Calculated properties

tetragonal CdY3Al2 [#123]
functional: WC
electronic density of states near the Fermi level (within about 0.4 eV): 0.585 states/eV per atom

triclinic Ba2Ca2SeSTe2 [#2], SL with (m, n) = (2, 2)
functional: HSE06
computed bandgap: 2.2 eV

monoclinic CuSF [#12]
functional: rVV10
heat of formation: -0.8 eV/atom

orthorhombic CdHgAs2P2 [#21], SL with (m, n) = (2, 2)
functional: PET-OMAD-S (machine-learned potential)
V/N: 23 Å³ per atom

TiAu2 [P6/mmm]
functional: PET-OMat-S (machine-learned potential)
heat of formation: -0.3 eV/atom

RhAl2 [Fm-3m]
functional: PBEsol
electronic density of states near the Fermi level (within about 0.4 eV): 0.456 states/eV per atom

monoclinic Al2SeSCl2 [#6]
functional: HSE06+D3
mean shortest distance from Cl to any other atom: 2.078 Å

cubic CdHfPd2 [#225]
functional: rSCAN
electronic density of states near the Fermi level (within about 0.4 eV): 0.547 states/eV per atom

VSe2H, ultrathin sheet, bilayer, 180° twist, Se on top of Se
functional: rVV10
VBM depth below vacuum: 5.7 eV

orthorhombic Mo2RuPtSi2 [#26], SL with (m, n) = (1, 1)
functional: WC
electronic density of states near the Fermi level (within about 0.4 eV): 0.742 states/eV per atom

Sb2SSe2, ultrathin sheet, bilayer, 180° twist, Se on top of Se
functional: HSE06+D3
computed min. direct gap: 0.943 eV
adhesion energy between the two layers: 0.156 J/m²

hexagonal YPtNiIn [#186]
functional: LDA
remark: doubtful: it includes the strain energy of another functional's geometry
heat of formation: -0.7 eV/atom

LiNbO3-type LiTaO3
functional: SCAN
direction-averaged hole mass mh (harmonic mean): 1.810 m₀

orthorhombic PrFeSi2 [#63]
functional: mBEEF
computed bandgap: 0.0 eV

Ir4In3Pb3 [P2/m], 1 + 1 superlattice
functional: PET-OMAD-S (machine-learned potential)
bulk modulus B0: 126 GPa

KBiSTe [P21/m]
functional: r2SCAN
remark: doubtful: it includes the strain energy of another functional's geometry
heat of formation: -0.8 eV/atom

tetragonal Ti2Si [#140]
functional: LDA
electronic density of states near the Fermi level (within about 0.4 eV): 0.704 states/eV per atom

tetragonal Sc2SeSF2 [#99], SL with (m, n) = (1, 1)
functional: PBEsol
V/N: 14 Å³ per atom

RhAuCd2In2 [P4mm], 1 + 1 superlattice
functional: r²SCAN-L
computed bandgap: 0.0 eV

MoWCr10 [Pmma], 2 + 2 superlattice
functional: SevenNet-0 (machine-learned potential)
V/N: 12 Å³ per atom

Co8FeAg [P2/m], 1 + 1 superlattice
functional: r2SCAN
magnetic moment per atom: 1.8 μB per atom

rhombohedral Ti3Ag3Pt2 [#166], SL with (m, n) = (1, 1)
functional: EAM (force field)
bulk modulus B0: 134 GPa

tetragonal CaLaTeSe [#99], SL with (m, n) = (4, 4)
functional: HSE06
V/N: 30 Å³ per atom

orthorhombic Ge2SnPbC2 [#44], SL with (m, n) = (1, 1)
functional: PBEsol
remark: doubtful: the cells may differ in a second way, such as a distortion that only some of them made, so their differences needn't come from the stated change
electronic density of states near the Fermi level (within about 0.4 eV): 0.270 states/eV per atom